At the r²SCAN level, the Al–Si complex (Al_{Ga}–Si_{Ga}) in GaInO4Zn (P2/m) (Ga and Zn ordered in rows, charge +1, C1 but nearly Cs symmetry, local vibrational mode: the 3rd highest of 6) (remark: its lab check passed, but had no case like this) shows a harmonic vibrational frequency shift on substituting ³⁰Si for the defect's ²⁸Si of -3.9 1/cm. According to r²SCAN, the C–H complex (C_{Si}–H_{i}) in 4H-CSi (4H polytype, charge 0, Cs symmetry, local vibrational mode: the highest of 5, mainly a stretch of C-H) (remark: rough, as the stretch pulls hard on its neighbours) has a H→D isotope shift of the defect's harmonic vibrational frequency of -750.5 1/cm, a harmonic isotopic frequency ratio ω_H/ωD (D substituted for the H atom of the defect) of 1.364 and a ¹²C→¹³C isotope shift of the harmonic frequency for one C atom 1.10 Å from the defect's H of -7.5 1/cm. At the r²SCAN level, the Mg–H complex (Mg_{Zr}–H_{i}) in monoclinic O2Zr (P21/c) (charge -1, C1 symmetry, local vibrational mode: the highest of 2, mainly a stretch of O-H) (remark: rough, as the stretch pulls hard on its neighbours) shows a H→D isotope shift of the defect's harmonic vibrational frequency of -881.2 1/cm, a harmonic isotopic frequency ratio ω_H/ωD (D substituted for the H atom of the defect) of 1.372 and a change in harmonic vibrational frequency on ¹⁸O labelling of one ¹⁶O lying 0.99 Å from the H of the defect of -10.9 1/cm. At the r²SCAN level, N on the Si site (N_{Si}) in β-N4Si3 (charge -2, C1 symmetry, local vibrational mode: the only one found about its light atoms, mainly a stretch of N-N, in a phonon gap) (remark: its lab check passed, but had no case like this; the defect has a further local mode, which wasn't calculated) shows an isotopic shift in harmonic frequency on replacing the defect's ¹⁴N with ¹⁵N of -9.1 1/cm and a ¹⁴N → ¹⁵N isotope shift of the harmonic frequency for an N atom 1.44 Å from the defect N atom of -8.8 1/cm. According to r²SCAN, the Sc–H complex (Sc_{Hf}–H_{i}) in monoclinic HfO2 (P21/c) (charge 0, C1 symmetry, local vibrational mode: the 2nd highest of 3, a bend or wag of H across its bond to O) has a change in harmonic vibrational frequency on ¹⁸O labelling of one ¹⁶O lying 0.98 Å from the H of the defect of -2.4 1/cm. At the r²SCAN level, Mg on Al's site next to interstitial H in alpha-Al2O3 (R-3c) (charge 0, C1 symmetry, local vibrational mode: the 2nd highest of 3, a bend or wag of H across its bond to O) shows a H→D isotope shift of the defect's harmonic vibrational frequency of -373.8 1/cm and a harmonic isotopic frequency ratio ω_H/ωD (D substituted for the H atom of the defect) of 1.378. According to r²SCAN, the Ga–C complex (Ga_{Si}–C_{i}) in Si (charge -1, Cs symmetry, local vibrational mode: the 2nd highest of 3) has a harmonic vibrational frequency shift on substituting ¹³C for the defect's ¹²C of -22.3 1/cm and a ²⁸Si→³⁰Si isotope shift of the harmonic frequency for one Si atom 1.75 Å from the defect's C of -5.5 1/cm. At the r²SCAN level, the C–H complex (C_{Si}–H_{i}) in low quartz (O2Si) (charge -1, C1 symmetry, local vibrational mode: the 6th highest of 6, in a phonon gap) (remark: its lab check passed, but had no case like this) shows a H→D isotope shift of the defect's harmonic vibrational frequency of -27.3 1/cm, a harmonic isotopic frequency ratio ω_H/ωD (D substituted for the H atom of the defect) of 1.030 and a harmonic vibrational frequency shift on substituting ¹³C for the defect's ¹²C of -16.7 1/cm.